Computed values

compound  case  theory  remark  result
Rh(cyclo-CCHCHCHCH)(CH₂CHCHCH₂) adsorbed on the Rh(211) surface  -  rev-vdW-DF2  this method missed its lab check  formation energy w.r.t. Rh(s) + CH₄(g) + H₂(g) 6.63 eV
self-trapped holes (a peroxide at charge +2) in amorphous InGaZnO4  mean over sites at the top of the valence band, Fermi level at the conduction band minimum, against the perfect film  DFT-r2SCAN  a learned potential made the glass; not checked against measurements, and a related check on crystals missed  formation energy of the defect in the +2 charge state 3.00 eV